[PBEsol+D3(BJ)] barium tin fluoride BaSnF₆ (R3̄m) (remark: doubtful: it includes the strain energy of another functional's geometry): ΔE_f = -3.13 eV per atom
[r2SCAN] lithium titanium telluride LiTiTe₂ (P3̄m1), lattice fixed to that of LiScTe₂ (remark: without LO-TO splitting): maximum zone-center phonon frequency (no LO-TO splitting) = 259 cm-1
[r2SCAN] tetragonal BaO2 (I4/mmm): average electronic part of the relative permittivity = 3.357, zero-frequency electronic refractive index (directional average) = 1.832, optical anisotropy Δn (n_e − n_o) = 0.069; vs measured: refractive index = 1.775 (at 589 nm, middle principal value)
[GLLB-SC] sodium gallium arsenide NaGaAs (C2/m), -3% isotropic strain within the (001) plane: calculated smallest direct gap = 1.291 eV